Simulation summary

HSEsol gives Ba$_{7}$B$_{4}$S$_{13}$ (No. 15) a total magnetic moment per atom of 0.00 μB/atom. Boltzmann equation in r2SCAN predicts that lead bromochloride (PbBrCl) (No. 62) has an average relative linewidth ⟨Γ/ω⟩ at room temperature from the r2SCAN phonon Boltzmann equation of 17.50 %.